First-principles data

With r2SCAN + T-matrix and Boltzmann transport, we obtain for substitutional Sn in cubic diamond (carbon) (neutral defects at 1e20 cm⁻³) (remark: this method missed its lab check) a lattice thermal conductivity at 200 K of 624 W/(m K), a lattice thermal conductivity at 400 K of 432 W/(m K) and a lattice thermal conductivity at 600 K of 394 W/(m K). With PBEsol (partly with r2SCAN force constants) + T-matrix and Boltzmann transport, we obtain for a vacancy on As's site in aluminum arsenide (net charge +3 per defect, number density 1 x 10^20/cm^3, scattering by free charge carriers excluded) (remark: the same calculation in r2SCAN missed its lab check on dopants that give free carriers; the defect's scattering is probably a little low; a lower structure may have been missed; this charge state may not be the stable one) a lattice thermal conductivity at 200 K of 23.9 W/(m K), a lattice thermal conductivity at 400 K of 15.4 W/(m K) and a lattice thermal conductivity at 600 K of 11.8 W/(m K). Calculations on an interstitial Zn atom in β-silicon carbide (net charge +2 per defect, number density 1 x 10^20/cm^3, scattering by free charge carriers excluded) with HSE06 (partly with r2SCAN force constants) + T-matrix and Boltzmann transport (remark: the same calculation in r2SCAN missed its lab check on dopants that give free carriers; the defect's scattering is probably a little low; may not be converged in the phonon mesh) yield a lattice thermal conductivity at 200 K of 294 W/(m K), a lattice thermal conductivity at 400 K of 168 W/(m K) and a lattice thermal conductivity at 600 K of 122 W/(m K). Calculations on substitutional P on the Mg site in magnesia (net charge +1 per defect, number density 1 x 10^20/cm^3, scattering by free charge carriers excluded) with r2SCAN + T-matrix and Boltzmann transport (remark: this method missed its lab check on dopants that give free carriers; the defect's scattering is probably a little low) yield a lattice thermal conductivity at 200 K of 59.3 W/(m K), a lattice thermal conductivity at 400 K of 30.4 W/(m K) and a lattice thermal conductivity at 600 K of 20.4 W/(m K). Calculations on interstitial F in zinc-blende GaAs [F-43m] (charge -1, no free-carrier scattering, 1e20 defects/cm³) with HSE06 (partly with r2SCAN force constants) + T-matrix and Boltzmann transport (remark: the same calculation in r2SCAN missed its lab check on dopants that give free carriers; the defect's scattering is probably a little low) yield a lattice thermal conductivity at 200 K of 35.2 W/(m K), a lattice thermal conductivity at 400 K of 20.6 W/(m K) and a lattice thermal conductivity at 600 K of 14.5 W/(m K). Calculations on an interstitial Mg atom in c-boron nitride (net charge +2 per defect, number density 1 x 10^20/cm^3, scattering by free charge carriers excluded) with PBEsol (partly with r2SCAN force constants) + T-matrix and Boltzmann transport (remark: the same calculation in r2SCAN missed its lab check on dopants that give free carriers; the defect's scattering is probably a little low; from a small supercell, whose images affect the defect strongly) yield a lattice thermal conductivity at 200 K of 552 W/(m K), a lattice thermal conductivity at 400 K of 249 W/(m K) and a lattice thermal conductivity at 600 K of 208 W/(m K). Calculations on substitutional Sb on the In site in indium(III) nitride (q = +2, defect density 1×10²⁰ cm⁻³, without phonon-carrier scattering, orientational average) with PBEsol (partly with r2SCAN force constants) + T-matrix and Boltzmann transport (remark: the same calculation in r2SCAN missed its lab check on dopants that give free carriers; the defect's scattering is probably a little low; the host's gap nearly or wholly closes in this functional) yield a lattice thermal conductivity at 200 K of 117 W/(m K), a lattice thermal conductivity at 400 K of 57.3 W/(m K) and a lattice thermal conductivity at 600 K of 37.4 W/(m K). With r2SCAN + T-matrix and Boltzmann transport, we obtain for an interstitial F atom in germanium (net charge -1 per defect, number density 1 x 10^20/cm^3, scattering by free charge carriers excluded) (remark: this method missed its lab check on dopants that give free carriers) a lattice thermal conductivity at 200 K of 73.8 W/(m K), a lattice thermal conductivity at 400 K of 37.2 W/(m K) and a lattice thermal conductivity at 600 K of 24.7 W/(m K).